| Crystal | Symmetry | System | Method | Remark | Result |
|---|---|---|---|---|---|
| anatase TiO2 co-doped with 1 B substituting for Ti and 1 interstitial H per 16 formula units | - | lowest arrangement found, stress-free, space group P1, the ideal anatase cell's axes a ≤ b | DFT-LDA | the same calculation in r2SCAN+rVV10 missed its lab check | soft-mode frequency along a 260 cm-1; soft-mode frequency along b 228 cm-1; soft-mode frequency along c 343 cm-1; soft-mode share of the ionic permittivity along a 0.28; soft-mode share of the ionic permittivity along b 0.19; soft-mode share of the ionic permittivity along c 0.45 |
| HfN | Fm-3m | V migration by the vacancy mechanism, on Hf's site, paired with a vacancy of Hf | RPBE on r²SCAN geometries | - | magnetic moment of V (at the transition state) 0 μB |
| amorphous In2O3 | - | O atom (bonded to 4 In; 2.76 Å from the defect) at an O vacancy holding one H (charge +1; as H on metal; the missing O was bonded to 4 In; nearest metals In at 2.0 Å, In at 2.4 Å, In at 2.5 Å, In at 2.6 Å and In at 3.4 Å) | r2SCAN meta-GGA | such values missed their lab check; a learned potential made the glass | quadrupole coupling C_Q of ¹⁷O 3.90 MHz; field-gradient asymmetry η 0.20 |
| Rh | Fm-3m | random distribution of Ta on the Rh sublattice, 2.9 per 100 lattice sites | DFT (PBEsol) | - | typical distance from Ta to the nearest Ta 4.18 Å; typical distance from Ta to the nearest Rh 2.64 Å; typical distance from Rh to the nearest Rh 2.66 Å |
| hydroxylated α-Al2O3(0001) slab carrying 15.3 bridging OH groups per square nanometer of surface | - | C atom (in a molecule with no bond to the surface; bonded to N and 2 C; C-N 1.36 Å, C-C 1.40 to 1.41 Å) of intact adsorbed benzotriazole, coverage 0.73 per nm² | r²SCAN+rVV10 | - | height above the adsorbate-free surface's top heavy atom 2.8 Å |
| amorphous In-Ga-Zn oxide (In:Ga:Zn = 3:1:2) | - | O atom (bonded to 2 In and 1 Ga; 3.80 Å from the defect) at an O vacancy with one H 4.0 Å away (charge -1; as H on metal; the missing O was bonded to 2 In and 2 Zn; the metals nearest to the vacant site are In at 1.3 Å, In at 1.7 Å, In at 2.8 Å, Zn at 3.8 Å and Ga at 3.8 Å) | LAK on r²SCAN geometries | such values missed their lab check; a learned potential made the glass; metals trap two of the electrons, and in HSE06 such forms are almost never as stable as charge +1 | quadrupole coupling C_Q of ¹⁷O 4.45 MHz |
| clean Ni(110) surface | - | recoil ejection of Ni from the surface, kick along the outward normal to the Ni atom, which has 7 Ni-Ni bonds to the surface and is outermost, 0.68 nm² cell at 0 K, one trajectory after a recoil of 5.728 eV | r²SCAN molecular dynamics | - | rise of the Ni (at 143.95 fs) 3.54 Å |
| interstitial H near the interface of Al2O3 on Al0.25Ga0.75N(0001) | - | 5.1 Å into the amorphous Al2O3 from interface 1, the Ga face, (0001), of Al0.25Ga0.75N against Al2O3, bonded to 1 O at charge +1, bonded to 2 Al at charge -1, Fermi level at the VBM of Al0.25Ga0.75N, against H2 molecules | r2SCAN meta-GGA | one site in one model; its depth differs with its charge; not checked against measurements | formation energy (charge -1) 3.13 eV |
| tetragonal (P42/nmc) ZrO2 with Al on 12.5% of the cation sites and compensating vacancies on 3.12% of the O sites | - | clamped to the polar phase's (001) plane at +2% biaxial strain, in its own lowest orientation, one quasi-random Zr28Al4O62 cell | r²SCAN+rVV10 | the tetragonal cell is distorted, and is tetragonal only on average | density 5.485 g/cm³; effective polar phonon frequency 272 cm-1 |
| quartz-type GeO2 | - | boron interstitial (B_i) | HSE06 hybrid DFT | a lower state may be missing; not converged with the cell's size; the host's gap may be too narrow; this method missed its lab check | transition level below conduction band (+1/-1) 0.48 eV |
| gaseous NbF4(OiPr) | - | name: tetrafluoro(isopropoxo)niobium | G0W0@ωB97X-D3(BJ)//ωB97X-D3(BJ) | not checked against measurements | binding energy of occupied level 7 (counted from the highest, with levels of like energy grouped) 14.7 eV; binding energy of occupied level 8 (counted from the highest, with levels of like energy grouped) 14.8 eV; binding energy of occupied level 9 (counted from the highest, with levels of like energy grouped) 15.0 eV; binding energy of occupied level 10 (counted from the highest, with levels of like energy grouped) 15.4 eV; binding energy of occupied level 11 (counted from the highest, with levels of like energy grouped) 15.7 eV; binding energy of occupied level 12 (counted from the highest, with levels of like energy grouped) 15.9 eV |
| AlN (0001) face covered with adsorbed hydrogen | - | neutral B atom on Al's site, H on three top atoms in four, 1.00 nm² cell | r²SCAN+rVV10 | - | mean length of the B atom's bonds to the host (in the top atomic layer (a covered site)) 1.68 Å; mean length of the B atom's bonds to the host (in the top atomic layer (a threefold site)) 1.53 Å; mean length of the B atom's bonds to the host (in the third atomic layer) 1.67 Å; mean length of the B atom's bonds to the host (in the fifth atomic layer) 1.68 Å |
| isolated Au(ads) at step B (triangular microfacet) of Ir(111) | - | - | transition-state theory on PBEsol with r²SCAN+rVV10's prefactor | the same calculation in r2SCAN+rVV10 missed its lab check on barriers | rate per path of descending the step by a hop (25 °C) 3.5e+07 s⁻¹; rate per path of descending the step by a hop (100 °C) 2.8e+08 s⁻¹; rate per path of descending the step by a hop (250 °C) 3.1e+09 s⁻¹; rate per path of descending the step by a hop (400 °C) 1.2e+10 s⁻¹ |
| clean (110) surface of InAs | - | etch step *InBr2 + Br2(g) → *InBr2-Br + Br (on 1 As), where Br is shared with In (Br2 splitting its Br-Br bond; once the site has reacted with 2 Br2), 1.57 nm² cell | HSE06-D3(BJ)//r²SCAN+rVV10 | not checked against measurements; a higher saddle may lie on the way; a lower path may exist; the saddle covers only a later part of the step; the saddle may be that of another motion | activation barrier (from the start of the path) 0.45 eV; transition-state energy (relative to the separated reactants) -1.13 eV |
| V_Al near the Al0.5Ga0.5N/GaN(0001) interface, with the Al0.5Ga0.5N pseudomorphic | - | 1.0 Å into the Al0.5Ga0.5N from interface 2, the N face, (000-1), of GaN against Al0.5Ga0.5N, at a site bonded to 4 N, Fermi level at the VBM of GaN, against fcc Al | r2SCAN meta-GGA | one site in one model; a broken-symmetry spin state; not checked against measurements | formation energy (charge +1) 9.42 eV |
| hydroxylated m-HfO2(-111) with 2.3 terminal and 2.3 bridging OH groups per nm² | - | band of the O-H stretch of hydrogen-bonded OH bonded to two Hf (the higher in wavenumber of 2 such; one mode per cell) at the reacting site after the step O-H* + MoOCl4 → O-MoOCl3* + HCl, 1.3 nm² cell | rev-vdW-DF2 | other bonds also changed, which the equation doesn't show; the product may have lower forms | mean length of the stretching bonds 0.996 Å |